{"formula": "MnNi5", "sg": "Cmmm", "case": "+1.12% shear strain between [100] and [010]", "xc": "r2SCAN", "remark": "without LO-TO splitting", "highest-frequency Γ mode without LO–TO splitting [1/cm]": 289}
{"formula": "Ni₃SnN", "sg": "Pm3̄m", "case": "+3% isotropic strain within the (111) plane", "xc": "vdW-DF3-opt2", "remark": "without LO-TO splitting", "highest-frequency Γ mode without LO–TO splitting [1/cm]": 465}